First-principles data

We ran DFT (LDA) on Li₅Cl₃Br₂ (space group R3̄m) and found that its lowest ω_opt(Γ) (< 0 if imaginary) is 51.74 cm⁻¹.
When a neutral Al vacancy (site 4 of 4) in InGaAl2N4 (space group Cm) (32-atom cell) is calculated with DFT (r2SCAN), the largest local spin magnetic moment μ_spin is 0.565 μB.
We ran DFT (LDA) on Co2Ni2Cu (space group R-3m) (remark: doubtful: it includes the strain energy of another functional's geometry) and found that its formation energy per atom is 0.1 eV atom⁻¹.
When a (112̄0)-oriented YScAlN₃ surface (space group P3m1) (9.5 Å film) is calculated with DFT (LDA) (remark: doubtful: it includes the strain energy of another functional's geometry), the surface energy is 2.3 J/m².
We ran DFT (LDA) on a (100)-oriented CaCo₂P₂ surface (space group I4/mmm) (3.8 Å film) and found that its net magnetic moment μ is 0.0 μB/atom.
When Ge substituting for As (Ge_As) in LiBeAs (space group P4/nmm) (1 in 8) is calculated with DFT (PBEsol), the unit cell dimension a is 3.698 Å, the unit-cell edge length c is 6.273 Å, the average nearest-neighbor distance at the 4-coordinate dopant site is 2.344 Å and the relative change in mean atomic volume is -0.146 %.
When Ge substituting for Al (Ge_Al) in Cu₂InAlO₄ (space group R3̄m) (1 in 4) is calculated with DFT (r2SCAN) (remark: doubtful), the energy of substitution is 5.2 eV.
When Pt₂Ni₆GeSi₇ (space group Pm) is calculated with DFT (PBE), the unit cell dimension a is 5.321 Å, the unit-cell edge length b is 3.432 Å, the unit-cell edge length c is 11.59 Å and the interaxial angle β in the conventional cell is 90.28 deg.